When the neutral Ru vacancy (V_Ru) in RuFeIr4 (space group Pmmm) (36-atom supercell, elemental reference states) is calculated with PET-OMat-S (machine-learned potential), the formation energy is 1.99 eV.

We ran MACE-MPA-0 (machine-learned potential) on the neutral Si vacancy (V_Si) in Hf4CuSi (space group P4/mcc) (24-atom supercell, elemental reference states) and found that its formation energy is 3.23 eV.

We ran SOGGA11 on the neutral La vacancy (V_La) (site 1 of 2) in La5AlSe8 (space group I-4) (28-atom supercell, elemental reference states) (remark: doubtful: it includes the strain energy of another functional's geometry) and found that its formation energy is 4.58 eV.

When a neutral native O interstitial (O_i) in ScNiNO (space group Pmmm) (32-atom supercell, elemental reference states) is calculated with HSE (remark: doubtful: it includes the strain energy of another functional's geometry), the formation energy is 1.22 eV.